DFT results

HfCuAl2 (P4/mmm), Ti substituting for Hf, 1 in 8 by HSE06 hybrid DFT -> electronic density of states near the Fermi level (within about 0.4 eV) 0.291 states/eV per atom